Simulation summary

compound, symmetry, method, remark, result
trigonal CrDyO6Te, "P-31c, #163", HSE06, 4f levels left out, computed least direct gap 4.66 eV; computed band gap with spin-orbit coupling 4.48 eV
rhombohedral N6OOs2Sr6, "R-3, #148", r2SCAN, -, mean Bader basin volume (Sr) 18.3 Å³; mean Bader basin volume (Os) 22.5 Å³; mean Bader basin volume (O) 15.4 Å³; mean Bader basin volume (N) 16.9 Å³
Y5TiN6, C2/m, r2SCAN, -, field gradient Vzz (Ti) 0.43 ×10²¹ V/m²; field gradient's asymmetry (Ti) 0.60; quadrupole coupling size (Ti) 2.59 MHz; highest NQR line (Ti) 0.535 MHz
orthorhombic Ga3PtRu2, "Cmmm, #65", r2SCAN, -, states at the Fermi level per eV per atom of its element (Ru 4d) 0.35; states at the Fermi level per eV per atom of its element (Pt 5d) 0.11; states at the Fermi level per eV per atom of its element (Ga 4s) 0.027; states at the Fermi level per eV per atom of its element (Ga 4p) 0.083